Computed values

* thermal ALD of CuAl2 on Al/Cu-terminated θ-CuAl2(101) from Cu(P(CH3)3)(acac), then AlCl3, then H2, doses: 10 Pa for 2 s then 100 Pa for 10 s then 100 Pa for 10 s, with 5 s purges, acac: acetylacetonate: a mean-field microkinetic model on RPBE//rev-vdW-DF2 (worse than guessing on published processes) (remark: this model missed its lab check; growth from the precursor alone may be false; the precursor already loosens a ligand as it lands; the model has no sink for the precursor's carbon, so any that stays limits growth; saturation is unsure, as dense layers rebuild the surface; no growth of CuAl2, with solid C favoured; that may be false, as this functional puts deposition too far uphill; not yet steady) net number of Al atoms deposited per unit area per cycle at 300 °C -0.043 atoms/nm², net number of Cu atoms deposited per unit area per cycle at 300 °C -0.021 atoms/nm²
* amorphous In-Ga-Zn oxide (In:Ga:Zn = 1:4:1), O atom (bonded to 1 In and 2 Ga; 3.80 Å from the defect) at an O vacancy holding one H (charge +1; as H on metal; the missing O was bonded to 1 In, 1 Ga and 1 Zn; nearest metals Ga at 1.9 Å, In at 2.1 Å, Zn at 2.2 Å, Ga at 3.5 Å and Zn at 3.6 Å): r2SCAN (remark: not checked against measurements; a learned potential made the glass; without the cell's charged background, about 0.2 eV higher per unit of positive charge; with the core hole its sign may differ) O 1s binding energy shift in the initial-state approximation, relative to the O mean in the pristine film 0.07 eV, ΔE_B(O 1s, initial state) with respect to the same site in the defect-free cell 0.04 eV
* amorphous In-Ga-Zn oxide (In:Ga:Zn = 3:1:1), O atom (bonded to 2 In and 1 Ga at 1.83 to 2.19 Å), defect-free, quenched sample 5: HSE06 on r²SCAN geometries (remark: such values missed their lab check; a learned potential made the glass) ¹⁷O C_Q 5.12 MHz
* metal-insulator-metal stack (amorphous HfO2, W(110) electrodes, O excess of 6.2 atoms/nm²), added Al atom (bonded to 1 O at 1.82 Å and 7 W at 2.65 to 3.05 Å; in the electrode's outer plane) at Al on W's site (in the electrode's outer plane) in a stack: LAK ΔSCF on r²SCAN geometries (remark: atoms' shifts narrowly missed their lab check; one small model of the interface; the stack has a lower, rebuilt form; the oxide's binding energies are probably too high) Al 2p BE (vs. E_F, calibrated to one measured line) 72.78 eV
* alpha-CaF2, pair made of the fluorine self-interstitial and a calcium monovacancy, charge -1, C3v symmetry, local vibrational mode: the only one, mainly a stretch of F-F: r2SCAN (remark: the structure may be metastable in r2SCAN) harm. freq. 943 cm⁻¹
* non-crystalline In-Zn oxide of metal composition In:Zn = 1:2, O atom (bonded to 1 In and 3 Zn; 2.83 Å from the defect) at an O vacancy holding one H (charge -1; as H on metal; the missing O was bonded to 3 In and 1 Zn; nearest metals In at 2.2 Å, In at 2.2 Å, Zn at 2.3 Å, In at 2.3 Å and In at 3.1 Å): LAK on r²SCAN geometries (remark: such values missed their lab check; a learned potential made the glass; it may ionize in a larger cell; metals trap two of the electrons, and in HSE06 such forms are almost never as stable as charge +1) ¹⁷O C_Q 1.15 MHz
* Si•(Si₂Ge) dangling bond near the SiO2/Si0.5Ge0.5(001) interface with the Si0.5Ge0.5 held to the Si in-plane lattice, 0.8 Å into the Si0.5Ge0.5 from interface 2, total charge 0, reaction: Si• + H2 → Si-H + H: r2SCAN (remark: one path at one site in one model; the same calculation in HSE06 missed its lab check) ΔE(∞), reactants and products each at infinite separation 1.27 eV
* non-crystalline Ga-Zn oxide of metal composition Ga:Zn = 1:1, Zn atom (bonded to 4 O; 2.42 Å from the defect) at interstitial H (charge +1; as a hydroxyl; nearest metals Zn at 2.2 Å, Ga at 2.3 Å, Zn at 2.4 Å, Zn at 2.6 Å and Ga at 2.6 Å): r2SCAN (remark: not checked against measurements; a learned potential made the glass; without the cell's charged background, about 0.2 eV higher per unit of positive charge; with the core hole its sign may differ) Zn 1s binding energy shift in the initial-state approximation, relative to the Zn mean in the pristine film -0.07 eV, ΔE_B(Zn 1s, initial state) with respect to the same site in the defect-free cell -0.09 eV
* reactant complex of the protolysis reaction MoO2Cl2 + CH3C(O)OH → MoO2(CH3C(O)O)Cl + HCl in the gas phase, singlet: PBE0-D3(BJ)//ωB97X-D3(BJ) (remark: not checked against measurements) enthalpy at 298 K with respect to the infinitely separated reactants -40.2 kJ mol⁻¹
* Co (space group #225), unsupported nanowire of diameter 0.83 nm with its axis along [111], made, 31 atoms per repeat: r²SCAN on rescaled PBEsol geometries (remark: a lower magnetic state may have been missed) maximum atomic magnetic moment 2.01 μB, minimum atomic magnetic moment m_min (negative when opposite to the largest moment) 1.88 μB, net magnetic moment per 31-atom cell (sum of atomic moments) 59.92 μB
* hydroxylated monoclinic ZrO2(-111) slab carrying 2.3 terminal OH groups, 2.3 bridging OH groups and 2.3 H2O molecules per square nanometer of surface, N atom (in C9H24HfN3; bonded to 2 C and Hf, and to Zr of the surface) of the adsorbed product of the step O-H* + Hf(NEtMe)4 → O-Hf(NEtMe)3* + HNEtMe, coverage 0.75 per nm²: HSE06 ΔSCF on r²SCAN+rVV10 geometries (remark: not checked against measurements; the product may have lower forms) E_B(N 1s) − E_B(N 1s of N bonded to 2 C and one Hf in gaseous TEMAH) -0.24 eV
* decomposition of CH3CH2OH* into CH2CH2OH* and H* over Rh(111) with MeCp preadsorbed at 1.9 × 10¹⁴ cm⁻², 1.57 nm² cell: optB88-vdW//rev-vdW-DF2 (remark: the same calculation in rev-vdW-DF2 missed its lab check on clean surfaces' barriers; any barrier to entering the layer is left out) energy of the activated complex relative to the reactant in the gas phase 0.11 eV
* OH-terminated α-Al2O3(0001) with 15.3 bridging OH nm⁻², band of the rock of CH3 bonded to Si (mixed with the bend of OH bonded to two Al; the 2nd highest in wavenumber of 3 such; 2 modes per cell) at the reacting site after the step O-H* + O-SiMe2(NMe2)* → (O)2SiMe2* + HNMe2 (earlier: SiMe2(NMe2)2 binds at O-H and loses NMe2 as HNMe2), 1.4 nm² cell: r²SCAN+rVV10 (remark: such values missed their lab check in r2SCAN+rVV10; the product may have lower forms) intensity-weighted centroid of the harmonic frequencies 803 cm⁻¹
* Ni2Si (space group #62), V_Si–He complex, He next to 10 Ni: r2SCAN net Bader charge of helium -0.10 e, V_Bader(He) 4.9 Å3
* MeOH adsorbed on bare Ge(111), with adatoms and rest atoms (2×2), coverage 0.60 per nm², intact: RPBE-D3//r²SCAN+rVV10 (remark: the same calculation in r2SCAN+rVV10 missed its lab check) E_slab+ads − E_slab − E_ads,free -0.31 eV
* ZnO, pair made of the hydrogen interstitial and a silver dopant on a zinc site, in its lowest form at each charge: DD-r²SCAN (remark: not checked against measurements) relaxation volume at charge +1, Fermi level at the top of the valence band 12.4 Å3, defect relaxation volume in charge state +1 at E_F = E_CBM 14.9 Å3, rate of change of the formation energy with equibiaxial tensile strain in (001), charge +1, Fermi level at the top of the valence band -234 meV/%, rate of change of the formation energy with uniaxial-stress tensile strain along [100], q = +1, Fermi energy at the valence band edge, lowest value over orientations -84 meV/%, maximum strain derivative of the defect formation energy over orientations, uniaxial tension along [100], charge state +1, Fermi level at the VBM -54 meV/%